Simulation summary

## amorphous In-Ga-Zn oxide (In:Ga:Zn = 1:4:1), Zn atom (bonded to 4 O; 2.60 Å from the defect) at an O vacancy holding two H (charge +2; as one H on metal and a hydroxyl; the missing O was bonded to 1 In, 1 Ga and 2 Zn; nearest metals Zn at 1.9 Å, Zn at 2.0 Å, Ga at 2.2 Å, In at 2.4 Å and Ga at 3.5 Å)
LAK on r2SCAN geometries results
remark: such values missed their lab check; a learned potential made the glass; the structure isn't a minimum in HSE06
⁶⁷Zn NMR quadrupolar coupling parameter C_Q: 38.5 MHz

## amorphous Ga-Zn oxide (Ga:Zn = 1:2), Zn atom (bonded to 5 O at 1.95 to 2.12 Å), defect-free, quenched sample 6
r²SCAN results
remark: such values missed their lab check; a learned potential made the glass
⁶⁷Zn NMR quadrupolar coupling parameter C_Q: -22.0 MHz
quadrupolar asymmetry parameter η_Q: 0.60

## amorphous In-Zn oxide (In:Zn = 1:2), Zn atom (bonded to 4 O at 1.95 to 1.98 Å), defect-free, quenched sample 4
r²SCAN results
remark: such values missed their lab check; a learned potential made the glass
⁶⁷Zn NMR quadrupolar coupling parameter C_Q: -10.1 MHz
quadrupolar asymmetry parameter η_Q: 0.59

## In-Ga-Zn oxide (amorphous, 1:3:6 metal atomic ratio), Zn atom (bonded to 4 O at 1.87 to 2.32 Å), melt-quench model no. 8, without defects
r²SCAN results
remark: such values missed their lab check; a learned potential made the glass
⁶⁷Zn NMR quadrupolar coupling parameter C_Q: -35.3 MHz
quadrupolar asymmetry parameter η_Q: 0.76

## amorphous ternary oxide containing indium and zinc in a mole ratio of 1 to 3, Zn atom (bonded to 4 O; 3.38 Å from the defect) at an O vacancy holding one H (charge -1; as H on metal; the missing O was bonded to 2 In and 1 Zn; nearest metals Zn at 1.9 Å, In at 2.1 Å, In at 2.2 Å, Zn at 2.6 Å and Zn at 2.9 Å)
HSE06 on r2SCAN geometries results
remark: such values missed their lab check; a learned potential made the glass; it may ionize in a larger cell; metals trap two of the electrons, and in HSE06 such forms are almost never as stable as charge +1
⁶⁷Zn NMR quadrupolar coupling parameter C_Q: 48.6 MHz

## amorphous In-Ga-Zn oxide (In:Ga:Zn = 3:2:1), Zn atom (bonded to 5 O at 1.98 to 2.30 Å), defect-free, quenched sample 5
r²SCAN results
remark: such values missed their lab check; a learned potential made the glass
⁶⁷Zn NMR quadrupolar coupling parameter C_Q: 18.5 MHz
quadrupolar asymmetry parameter η_Q: 0.06

## amorphous InGaZnO4 of low density (5.24 g/cm³), Zn atom (neighbours O at 1.99, 2.00 and 2.03 Å; H at 1.73 Å; nearest metal Zn at 2.73 Å; 1.73 Å from the defect) at an O vacancy with one H 2.3 Å away (charge +1; as H on metal; the missing O was bonded to 1 In, 1 Ga and 1 Zn; the metals nearest to the vacant site are In at 2.1 Å, Zn at 2.4 Å, Ga at 3.3 Å, In at 3.5 Å and Zn at 3.7 Å)
HSE06 on r2SCAN geometries results
remark: such values missed their lab check; a learned potential made the glass; includes a lasting rearrangement of the glass
⁶⁷Zn NMR quadrupolar coupling parameter C_Q: 14.4 MHz
quadrupolar asymmetry parameter η_Q: 0.89

## amorphous ternary oxide containing indium and zinc in a mole ratio of 1 to 5, Zn atom (bonded to 4 O; 3.31 Å from the defect) at an O vacancy holding one H (charge -1; as H on metal; the missing O was bonded to 1 In and 3 Zn; nearest metals Zn at 1.9 Å, Zn at 2.0 Å, Zn at 2.1 Å, In at 2.6 Å and Zn at 3.1 Å)
r²SCAN results
remark: such values missed their lab check; a learned potential made the glass; metals trap two of the electrons, and in HSE06 such forms are almost never as stable as charge +1
⁶⁷Zn NMR quadrupolar coupling parameter C_Q: 8.8 MHz
quadrupolar asymmetry parameter η_Q: 0.73

## In-Ga-Zn oxide (amorphous, 3:1:1 metal atomic ratio), Zn atom (bonded to 4 O; 3.17 Å from the defect) at an O vacancy (charge 0; the missing O was bonded to 2 In and 2 Zn; nearest metals In at 1.6 Å, In at 1.8 Å, Zn at 2.3 Å, Zn at 2.5 Å and Zn at 3.2 Å)
r²SCAN results
remark: such values missed their lab check; a learned potential made the glass; includes a lasting rearrangement of the glass
⁶⁷Zn NMR quadrupolar coupling parameter C_Q: 18.3 MHz
quadrupolar asymmetry parameter η_Q: 0.23

## amorphous In-Zn oxide (In:Zn = 1:1), Zn atom (bonded to 4 O; 3.50 Å from the defect) at interstitial H (charge -1; as H on metal; nearest metals Zn at 1.6 Å, Zn at 1.7 Å, In at 3.3 Å, Zn at 3.5 Å and In at 3.6 Å)
HSE06 on r2SCAN geometries results
remark: such values missed their lab check; a learned potential made the glass; usually not the lowest form at this charge; the sign means little, as η is near 1
⁶⁷Zn NMR quadrupolar coupling parameter C_Q: -14.4 MHz

## amorphous ternary oxide containing gallium and zinc in a mole ratio of 1 to 5, Zn atom (bonded to 4 O; 2.64 Å from the defect) at interstitial H (charge +1; as a hydroxyl; nearest metals Zn at 2.6 Å, Zn at 2.6 Å, Zn at 2.7 Å, Zn at 3.1 Å and Ga at 3.4 Å)
HSE06 on r2SCAN geometries results
remark: such values missed their lab check; a learned potential made the glass; includes a lasting rearrangement of the glass
⁶⁷Zn NMR quadrupolar coupling parameter C_Q: 29.3 MHz

## amorphous In-Ga-Zn oxide (In:Ga:Zn = 1:1:2), Zn atom (bonded to 4 O; 3.52 Å from the defect) at an O vacancy holding two H (charge 0; as two H on metals; the missing O was bonded to 1 In, 1 Ga and 2 Zn; nearest metals In at 2.1 Å, Zn at 2.1 Å, Zn at 2.1 Å, Ga at 2.5 Å and Zn at 3.4 Å)
LAK on r2SCAN geometries results
remark: such values missed their lab check; a learned potential made the glass; the sign means little, as η is near 1
⁶⁷Zn NMR quadrupolar coupling parameter C_Q: -18.8 MHz